Computed values

formula	case	theory	remark	result
BF on the (111) surface of rhodium	-	RPBE//rev-vdW-DF2	the same calculation in rev-vdW-DF2 missed its lab check	formation energy (against BH3(g), HF(g) and H2(g)) -2.72 eV
gas-phase reaction InMe → In + Me	-	ωB97M(2)//PBE0-D3(BJ)	not checked against measurements; spin-orbit coupling is treated only roughly	bond dissociation enthalpy at 298 K 218.6 kJ/mol
bare rutile SnO2(110)	ordered monolayer of the thiol C8H18S (R-SH → RS* + H*, R = octyl, H* on a surface anion), 3.11 molecules per nm², 2 per cell	rev-vdW-DF2	this kind of calculation missed its lab check; sensitive to the slab's thickness; such tilts were far too large	mean tilt of the tails from the surface normal 56.5 degrees
am-In$_{2}$O$_{3}$	O atom (neighbours In at 2.09 Å (which has 6 O), In at 2.15 Å (5 O), In at 2.17 Å (5 O), In at 2.22 Å (6 O)), defect-free, quenched sample 4, 1 eV broadening, energy scale calibrated to ZnO's measured peak	r2SCAN with a full core hole	not checked against measurements; a learned potential made the glass	peak cross-section of the O K-edge absorption (1st of 3 peaks) 0.77 Mb; peak cross-section of the O K-edge absorption (2nd of 3 peaks) 0.77 Mb; peak cross-section of the O K-edge absorption (3rd of 3 peaks) 0.89 Mb
substitutional Ni on Si sites at the (112)[1$\bar{1}$0] symmetric tilt grain boundary of C11b-MoSi$_{2}$	most stable site, one solute atom per 0.82 nm²	r²SCAN	-	shortest Ni-Si distance from the solute 2.16 Å; shortest Ni-Mo distance from the solute 2.56 Å; Bader charge of the Ni solute -0.76 e; Hirshfeld magnetic moment of the Ni solute 0.00 μB; Voronoi volume of the Ni solute 13.7 Å³
ZnF$_{2}$(110) facet	reaction Zn* + 2 F* + C2H6(g) → Zn vacancy + ZnF(C2H5)(g) + HF(g) at a top Zn atom (originally bonded to 5 F), 1.65 nm² cell	RPBE//r2SCAN+rVV10	r2SCAN+rVV10 missed its lab check on which materials etch	overall reaction energy per atom removed 2.50 eV
oxygen vacancy in amorphous In–Ga–O (In:Ga = 3:1)	180-atom sample no. 8	DD-PBE0 + transition-state theory with r2SCAN prefactors	a learned potential made the glass; not checked against measurements; the highest saddle's energy is only estimated; corrected for the glass's own relaxation	log10 of the defect's diffusivity in cm²/s (charge +2, at 100 °C) -21.5; log10 of the defect's diffusivity in cm²/s (charge +2, at 200 °C) -16.8; log10 of the defect's diffusivity in cm²/s (charge +2, at 300 °C) -13.8; log10 of the defect's diffusivity in cm²/s (charge +2, at 400 °C) -11.7
Ca-doped polar orthorhombic Hf$_{0.5}$Zr$_{0.5}$O$_{2}$ (Pca2₁) with Ca on 3.12% of cation sites and charge-compensating vacancies on 1.56% of O sites	(001) film at 0% biaxial strain, one quasi-random Zr16Hf15CaO63 cell	r2SCAN+rVV10	-	mean Bader charge of Ca 1.58 e; mean Bader charge of Hf 2.73 e; mean Bader charge of Zr 2.69 e; mean Bader charge of O -1.36 e